Simulation summary

Task: estimate the r2SCAN+rVV10 result for amorphous Si at 2.285 g/cm³ (remark: a learned potential made the glass).
Answer: Cahill–Pohl κ_min at 300 K 1.0 W m⁻¹ K⁻¹, high-temperature limit of the Cahill-Pohl minimum thermal conductivity 1.3 W m⁻¹ K⁻¹, longitudinal sound velocity 7.89 km s⁻¹ and vT 4.58 km s⁻¹